Simulation summary

| crystal | space group | functional | result |
|---|---|---|---|
| trigonal CdF₆SnV | P3̄1c | r2SCAN+U | electron density of states mass 0.48 m_e; effective density of conduction states at 300 K 8.3e+18 per cm³; distance to the next conduction band of its spin 0.96 eV; distance to the conduction bottom of the other spin 0.06 eV; hole density of states mass 23 m_e; effective density of valence states at 300 K 2.7e+21 per cm³ |
| orthorhombic Cu₃Ga₅Sc₂ | Cmc2₁ | DFT-r2SCAN | plasma frequency 3.72 eV; rms Fermi velocity 4.78 ×10⁵ m/s; resistivity times mean free path 18.3 ×10⁻¹⁶ Ω m²; lowest plasma frequency 2.23 eV; highest plasma frequency 4.75 eV; resistivity times mean free path along best axis 11.9 ×10⁻¹⁶ Ω m² |